DFT results

[r2SCAN meta-GGA] WIr5 (space group Cmmm): calculated Eg (with SOC) = 0.00 eV
[r2SCAN meta-GGA] tetragonal YHfGa6 (space group P4/mmm): calculated Eg (with SOC) = 0.00 eV
[r2SCAN meta-GGA] Hf4MoIr3 (space group I4/mmm): calculated Eg (with SOC) = 0.00 eV
[r2SCAN meta-GGA] orthorhombic Nb5Ru6Au (space group Immm): calculated Eg (with SOC) = 0.00 eV
[r2SCAN meta-GGA] monoclinic Hf3Ni2Pt2As4 (space group Pm): calculated Eg (with SOC) = 0.00 eV
[HSE06 hybrid DFT] tetragonal Ba2MgPt3Sb4 (space group P-4m2): calculated Eg (with SOC) = 0.00 eV
[r2SCAN+rVV10] monoclinic La6BiP2Se3 (space group C2/m): calculated Eg (with SOC) = 0.00 eV
[r2SCAN meta-GGA] Eu2TaN3 (space group Cmc21): calculated Eg (with SOC) = 0.00 eV
[r2SCAN meta-GGA] orthorhombic CePtIn4 (space group Cmcm): calculated Eg (with SOC) = 0.00 eV
[HSE06 hybrid DFT] BaCaAu2As2 (space group P-3m1): calculated Eg (with SOC) = 0.00 eV
[r2SCAN meta-GGA] CeCoSb2 (space group P4/nmm): calculated Eg (with SOC) = 0.00 eV
[r2SCAN+rVV10] orthorhombic Na3SrEu2Sb2As (space group Amm2): calculated Eg (with SOC) = 0.00 eV
[r2SCAN meta-GGA] tetragonal Mg2Rh2IrZn5 (space group P4/mbm): calculated Eg (with SOC) = 0.00 eV
[r2SCAN meta-GGA] hexagonal Hf6RuGa2 (space group P-62m): calculated Eg (with SOC) = 0.00 eV
[r2SCAN meta-GGA] NaRa2IrO6 (space group Fm-3m): calculated Eg (with SOC) = 0.00 eV
[r2SCAN meta-GGA] orthorhombic Rh3AuZn4 (space group Pmmm): calculated Eg (with SOC) = 0.00 eV